Simulation summary

With r2SCAN+rVV10, we obtain for the band of the antisymmetric C-H stretch of CH3 bonded to In (4 modes per cell) at the reacting site after the step Hf-O-H* + InMe3 → Hf-O-InMe2* + CH4 (earlier: HfCl4 binds at O-H and loses Cl as HCl, then H2O replaces the grafted group's Cl with OH, releasing HCl (three times)) on α-cristobalite SiO<sub>2</sub>(101) surface with 4.9 single silanol groups per nm² (A<sub>cell</sub> = 1.6 nm²) (remark: such values missed their lab check in r2SCAN+rVV10; the product may have lower forms) an ω<sub>harm</sub> (intensity-weighted mean) of 3128 cm-1, an anharmonic frequency (Morse estimate) of 3000 cm-1 and a harmonic freq. (deuterated, H → D) of 2316 cm-1.

Calculations on the band of the Si-H stretch of SiH bonded to two C and Si (one mode per cell) beside the reacting site before the step C2H2(g) → C2H2* (at the two atoms of one dimer (bare Si and bare Si)) on cubic SiC(001)-2×1 (3C polytype), otherwise hydrogen-terminated (A<sub>cell</sub> = 1.5 nm²) with r2SCAN+rVV10 yield a harmonic vibrational frequency of 2214 cm-1, an anharmonic frequency (Morse estimate) of 2135 cm-1 and a harmonic freq. (deuterated, H → D) of 1592 cm-1.

With rev-vdW-DF2, we obtain for the band of the symmetric N-H stretch of weakly hydrogen-bonded NH2 bonded to Si (3 modes per cell) at the reacting site before the step N-H* + RuCp2 → N-Ru(C5H5)* + CpH on β-Si<sub>3</sub>N<sub>4</sub>(0001) with NH<sub>2</sub> and NH coverages of 6.0 and 6.0 nm⁻² (A<sub>cell</sub> = 1.5 nm²) (remark: such values missed their lab check in r2SCAN+rVV10) an ω<sub>harm</sub> (intensity-weighted mean) of 3391 cm-1.

With r2SCAN+rVV10, we obtain for the band of the Hf-O stretch of OH bonded to two Hf (the lower in wavenumber of 2 such; one mode per cell) at the reacting site after the step O-H* + HfCl4 → O-HfCl3* + HCl on (-111) facet of monoclinic HfO<sub>2</sub> hydroxylated to 2.3 terminal and 2.3 bridging OH sites per nm² (A<sub>cell</sub> = 1.3 nm²) (remark: such values missed their lab check in r2SCAN+rVV10; the product may have lower forms; less sure, as it couples to atoms that were held) a harmonic vibrational frequency of 437 cm-1 and a harmonic freq. (deuterated, H → D) of 424 cm-1.

Calculations on the band of the bend of CH bonded to C and Si (the lower in wavenumber of 2 such; one mode per cell) at the reacting site after the step C2H2(g) → C2H2* (at the two atoms of one dimer (bare Si and bare Si)) on (2×1) Si(001) with H termination everywhere else (A<sub>cell</sub> = 2.4 nm²) with r2SCAN+rVV10 (remark: the product may have lower forms) yield a harmonic vibrational frequency of 704 cm-1 and a harmonic freq. (deuterated, H → D) of 554 cm-1.

Calculations on the band of the in-plane vibration of H bonded to three Mo (mixed with the up-and-down vibration of H bonded to three Mo; the lower in wavenumber of 2 such; one mode per cell) at the reacting site after the step AlHMe2 → AlMe2* + H* on adsorbate-free Mo(110) (A<sub>cell</sub> = 1.1 nm²) with DFT (PBEsol) (remark: such values missed their lab check in r2SCAN+rVV10; the product may have lower forms) yield a harmonic vibrational frequency of 691 cm-1.

With r2SCAN+rVV10, we obtain for a loss peak (mostly the bend of OH bonded to two Zr) in the infrared difference spectrum (after less before, reacting groups only, field normal to the surface, 20 cm-1 line width) of the step O-H* + HfCl4 → O-HfCl3* + HCl on hydroxylated monoclinic ZrO2(001), with 7.5 bridging OH per nm² (1.1 nm² cell) (remark: such values missed their lab check in r2SCAN+rVV10; the product may have lower forms) a harmonic vibrational frequency of 1034 cm-1.

Calculations on the band of the Al-O stretch of OH bonded to two Al and Ru (2 modes per cell) at the reacting site after the step O-H* + Ru(EtCp)2 → O-Ru(EtCp)* + EtCpH on hydroxylated (0001) surface of α-Al<sub>2</sub>O<sub>3</sub> at a bridging OH coverage of 15.3 nm⁻² (A<sub>cell</sub> = 1.4 nm²) with rev-vdW-DF2 (remark: such values missed their lab check in r2SCAN+rVV10; the product may have lower forms; less sure, as it couples to atoms that were held) yield an ω<sub>harm</sub> (intensity-weighted mean) of 634 cm-1.

Calculations on the band of the skeletal bend at C bonded to O and W (mixed with the skeletal bend at W bonded to four C and four Ru; the higher in wavenumber of 2 such; 2 modes per cell) at the reacting site after the step W(CO)5* → W(CO)4* + CO* (earlier: W(CO)6 dissociates at its bond to CO) on bare Ru(0001) (1.0 nm² cell) with DFT (PBEsol) (remark: such values missed their lab check in r2SCAN+rVV10; the product may have lower forms) yield an ω<sub>harm</sub> (intensity-weighted mean) of 492 cm-1.

Calculations on the band of the antisymmetric Hf-N stretch of N bonded to two C and Hf (mixed with the rock of CH3 bonded to N; symmetric N-C stretch of CH3 bonded to N; 2 modes per cell) at the reacting site after the step O-H* + Hf(NMe2)4 → O-Hf(NMe2)3* + HNMe2 on Si0.5Ge0.5(100), with OH on each dimer's Si and H on its Ge, on alternate sides of the row (1.2 nm² cell) with r2SCAN+rVV10 (remark: one random arrangement of the alloy; the product may have lower forms) yield an ω<sub>harm</sub> (intensity-weighted mean) of 542 cm-1 and a harmonic freq. (deuterated, H → D) of 482 cm-1.

Calculations on the band of the Ga-N stretch of NH2 bonded to Ga (one mode per cell) at the reacting site after the step N-H* + SiMe3(NMe2) → N-SiMe3* + HNMe2 on GaN(10-10) surface with each top-layer Ga capped by one NH<sub>2</sub> and each top-layer N by one H (A<sub>cell</sub> = 1.0 nm²) with DFT (PBEsol) (remark: another conformer than in r2SCAN+rVV10; the product may have lower forms) yield a harmonic vibrational frequency of 582 cm-1.

With rev-vdW-DF2, we obtain for the band of the bend of OH bonded to Ga and In (the 2nd highest in wavenumber of 3 such; one mode per cell) at the reacting site before the step O-H* + O-SiH2(NEt2)* → (O)2SiH2* + HNEt2 (earlier: SiH2(NEt2)2 binds at O-H and loses NEt2 as HNEt2) on amorphous InGaZnO<sub>4</sub> surface carrying 6.9 × 10¹⁴ OH/cm² (A<sub>cell</sub> = 1.2 nm²) (remark: such values missed their lab check in r2SCAN+rVV10; one small patch, and a learned potential made the glass) a harmonic vibrational frequency of 1026 cm-1.

With r2SCAN+rVV10, we obtain for the band of the bend of IrH bonded to 9 Ir (the lower in wavenumber of 2 such; one mode per cell) at the reacting site before the step Me* + H* → CH4 (earlier: CH4 dissociates at a bond to H) on bare Ir(111) (1.0 nm² cell) (remark: such values missed their lab check in r2SCAN+rVV10) a harmonic vibrational frequency of 393 cm-1 and a harmonic freq. (deuterated, H → D) of 279 cm-1.